First-principles data

- BeGeMgTe4 (space group #82): PET-MAD-S 1.6 (machine-learned potential) lowest zone-centre optic mode frequency (negative when imaginary) 58.58 cm^-1
- AsSiTe2Zr2 (space group #115), +2.25% biaxial strain in the (001) plane: rVV10 lowest zone-centre optic mode frequency (negative when imaginary) 64.06 cm^-1
- Na2P2Th (space group #164): PET-OMat-S+D3(BJ) (machine-learned potential) lowest zone-centre optic mode frequency (negative when imaginary) 129.0 cm^-1
- MgNiScZn (space group #216): SOGGA lowest zone-centre optic mode frequency (negative when imaginary) 103.0 cm^-1
- KNa4Br5 (space group R-3m): PET-MAD-S 1.6 (machine-learned potential) lowest zone-centre optic mode frequency (negative when imaginary) 39.80 cm^-1
- SrLi2GeS2Se2 (space group C2): PBEsol lowest zone-centre optic mode frequency (negative when imaginary) 81.16 cm^-1, average electronic part of the relative permittivity 5.689, direction-averaged n(0) 2.385
- Al2CuRu (space group #160): PET-OMat-S (machine-learned potential) lowest zone-centre optic mode frequency (negative when imaginary) 101.9 cm^-1
- GaRe5 (space group #65), +3% biaxial strain in the (100) plane, other dimensions held: PBEsol lowest zone-centre optic mode frequency (negative when imaginary) 34.82 cm^-1